{"compound": "SnClI", "space_group": "Pnma", "method": "r2SCAN+rVV10", "remark": "doubtful", "harmonic average of the effective mass of holes over crystal directions [m_e]": 0.644}
{"compound": "C4O2Se4", "space_group": "P21/c", "system": "+1.5% biaxial strain in the (010) plane, other dimensions held", "method": "PBEsol+D3(BJ)", "harmonic average of the effective mass of holes over crystal directions [m_e]": 4.629}
{"compound": "ScInSe2O8", "space_group": "P-3m1", "method": "mTASK", "remark": "doubtful", "harmonic average of the effective mass of holes over crystal directions [m_e]": 4.643}
{"compound": "C18H10Cl2N2", "space_group": "P2_1/c", "method": "PBEsol+D3(BJ)", "harmonic average of the effective mass of holes over crystal directions [m_e]": 3.540}
{"compound": "RbPaF6", "space_group": "Cmme", "system": "at 2.5 GPa", "method": "r2SCAN", "remark": "doubtful", "harmonic average of the effective mass of holes over crystal directions [m_e]": 4.137}
{"compound": "In2SeS", "space_group": "P-6m2", "system": "-1% biaxial strain in the (0001) plane", "method": "r2SCAN+D3(BJ)", "harmonic average of the effective mass of holes over crystal directions [m_e]": 0.316, "strain energy Es [meV per atom]": 1.710, "average in-plane stress (tensile positive) [GPa]": -0.960}
{"compound": "N2O", "space_group": "Pnma", "method": "GLLB-SC", "remark": "doubtful", "harmonic average of the effective mass of holes over crystal directions [m_e]": 3.410}
{"compound": "bromine", "space_group": "Pbcm", "method": "LDA", "harmonic average of the effective mass of holes over crystal directions [m_e]": 1.917}
{"compound": "C2H8BrN", "space_group": "C2/m", "method": "r2SCAN+D4", "harmonic average of the effective mass of holes over crystal directions [m_e]": 1.978}
{"compound": "Mg2Cd2ZnTe5", "space_group": "Imm2", "method": "AK13", "harmonic average of the effective mass of holes over crystal directions [m_e]": 0.481, "median optical transition energy E_med [eV]": 5.840}
{"compound": "Cu2CdO4", "space_group": "I4_1/a", "method": "PBEsol", "remark": "doubtful: the gap is so narrow that the bands may be inverted", "harmonic average of the effective mass of holes over crystal directions [m_e]": 3.017}
{"compound": "MgZn4S3Se2", "space_group": "R3m", "method": "r2SCAN", "harmonic average of the effective mass of holes over crystal directions [m_e]": 0.427}
{"compound": "lead manganese tungstate", "space_group": "C2/m", "method": "r2SCAN", "remark": "doubtful", "harmonic average of the effective mass of holes over crystal directions [m_e]": 0.858}
{"compound": "CdSn2O3", "space_group": "P4mm", "method": "LDA", "remark": "doubtful: the gap is so narrow that the bands may be inverted", "harmonic average of the effective mass of holes over crystal directions [m_e]": 0.814}
{"compound": "C2As2F12N2Te4", "space_group": "P2_1/c", "system": "8 GPa", "method": "rev-vdW-DF2", "remark": "doubtful", "harmonic average of the effective mass of holes over crystal directions [m_e]": 1.320}
{"compound": "BaPb2Te3", "space_group": "P-3m1", "system": "+0.5% biaxial strain in the (0001) plane", "method": "rMS-RPBEl", "harmonic average of the effective mass of holes over crystal directions [m_e]": 0.356, "strain energy Es [meV per atom]": 0.232, "average in-plane stress (tensile positive) [GPa]": 0.237}
{"compound": "InAlPAs", "space_group": "Pmm2", "system": "3 GPa", "method": "AM05", "harmonic average of the effective mass of holes over crystal directions [m_e]": 0.208}
{"compound": "CsK5Sb2", "space_group": "P3m1", "method": "SCAN+rVV10", "harmonic average of the effective mass of holes over crystal directions [m_e]": 1.696}
{"compound": "C5H10N2Te2", "space_group": "C2/c", "method": "PBEsol", "harmonic average of the effective mass of holes over crystal directions [m_e]": 0.987}
{"compound": "Ba4AgAuO6", "space_group": "Cmcm", "method": "PBEsol", "harmonic average of the effective mass of holes over crystal directions [m_e]": 0.783}
{"compound": "Si2H7NS", "space_group": "Cc", "method": "SCAN", "remark": "doubtful", "harmonic average of the effective mass of holes over crystal directions [m_e]": 1.845}
{"compound": "SrO6Br2", "space_group": "C2/c", "method": "PBEsol", "harmonic average of the effective mass of holes over crystal directions [m_e]": 2.199, "Voigt–Reuss–Hill shear modulus [GPa]": 17.81, "E_VRH [GPa]": 44.51, "isotropic Poisson ratio (VRH)": 0.249, "polycrystalline longitudinal sound velocity [km s⁻¹]": 3.683}
{"compound": "SrCaSe4", "space_group": "P4/nbm", "method": "PBEsol", "harmonic average of the effective mass of holes over crystal directions [m_e]": 0.396, "Voigt–Reuss–Hill shear modulus [GPa]": 28.92, "E_VRH [GPa]": 72.67, "C11 [GPa]": 80.95, "C12 [GPa]": 54.77}
{"compound": "C6H22N2O6P2", "space_group": "P2_1/c", "method": "r2SCAN+D3(BJ)", "remark": "doubtful", "harmonic average of the effective mass of holes over crystal directions [m_e]": 5.824}